MgPa2O6 (space group C2/c); r2SCAN0; computed band gap: 5.9 eV
Li2Ni5TiO8 (space group Immm); DFT-r2SCAN; shear modulus: 91 GPa; Young's modulus: 232 GPa
BeCdAs4 (space group F222), (131) surface; DFT-r2SCAN (remark: may be polar); surface energy: 0.6 J/m²
Ba6SrBi3F8 (space group P4/mmm), (203) surface; r2SCAN+rVV10 (remark: perhaps lowered by a distortion); surface energy: 0.6 J/m²